monoclinic HfO2 (space group P21/c), P on O's site, on the O site with 4 Hf neighbours at a mean 2.20 Å, net spin 0 μB at charge +3 and 1 μB at charge +2, in a metastable form at charge +2; r2SCAN (remark: it has rearranged away from the named sites; one charge is never the lowest (negative U); the host also self-traps holes; from an extrapolated curve; such barriers missed their lab check, and real ones can be far lower); Marcus capture barrier (hole capture at charge +2): 1.71 eV
diamond cubic Si (space group Fd-3m, cubic), Sc(Si) defect, total magnetic moment 0 μB for q = +1 and 1 μB for q = 0, metastable configuration at q = +1; DD-r²SCAN (remark: one charge would lose its carrier to a band; the carrier changes its orbital on the way; from an extrapolated curve; such barriers missed their lab check, and real ones can be far lower); Marcus capture barrier (hole capture at charge 0): 0.08 eV
wurtzite GaN (space group P63mc), As on Ga's site, net spin 1 μB at charge +1 and 0 μB at charge 0; r2SCAN (remark: one charge is never the lowest (negative U); one vibration describes it poorly; from an extrapolated curve; such barriers missed their lab check, and real ones can be far lower); Marcus capture barrier (electron capture at charge +1): 0.08 eV; classical capture barrier from the configuration-coordinate curves (hole capture at charge 0): 0.18 eV; Marcus capture barrier (hole capture at charge 0): 0.20 eV